HSE06 predicts that CaMgSn2O6 [Imm2] has a theoretical electronic band gap of 3.5 eV.